Formula  Space group  System  Functional  Remark  Engineering shear strain at the peak stress [%]
zirconium mononitride  Fm-3m  fully relaxed (111)[-1-12] shear deformation  GGA-PBEsol  not checked against measurements; in r2SCAN an instability sets in before the peak  24.5